First-principles data

At the HSE06 hybrid DFT level, LaB4C4 [P-6m2] (+2.4% biaxial strain in the (0001) plane) shows a DOS within ~0.2 eV of EF of 0.292 states/eV per atom.
According to GGA-PBEsol, ScPdNS [P4/mmm] has a DOS within ~0.2 eV of EF of 0.258 states/eV per atom, a Fermi-surface average of vF of 8.477 10⁵ m/s, a G_VRH of 60.66 GPa, a Hill Young's modulus EH of 161.8 GPa, a stiffness matrix element C11 of 324.6 GPa and a stiffness matrix element C12 of 156.7 GPa.
At the HISS level, ZrIrAs [P4/nmm] shows a DOS within ~0.2 eV of EF of 0.237 states/eV per atom.
At the OFR2 level, Ta2Si [I4/mcm] (-1.6% uniaxial strain along [100]) shows a DOS within ~0.2 eV of EF of 0.540 states/eV per atom.
According to GGA-PBEsol, AgPd2Zn [Fm-3m] (started as Fm-3m) has a DOS within ~0.2 eV of EF of 0.202 states/eV per atom, a Fermi-surface average of vF of 8.991 10⁵ m/s, a G_VRH of 28.44 GPa, a Hill Young's modulus EH of 80.56 GPa, a stiffness matrix element C11 of 167.8 GPa and a stiffness matrix element C12 of 157.1 GPa.
At the r2SCAN meta-GGA level, SrAg2Sn2 [P4/nmm] (remark: doubtful) shows a DOS within ~0.2 eV of EF of 0.475 states/eV per atom.
At the MS1 level, AlTa3 [Immm] shows a DOS within ~0.2 eV of EF of 0.863 states/eV per atom and a Fermi-surface average of vF of 3.485 10⁵ m/s.
At the GGA-PBEsol level, ZrTiIr [Imma] (+1% biaxial strain in the (001) plane, other dimensions held) shows a DOS within ~0.2 eV of EF of 0.808 states/eV per atom, an E(ε) − E(0) of 3.938 meV per atom and an average in-plane stress (tensile positive) of 3.928 GPa.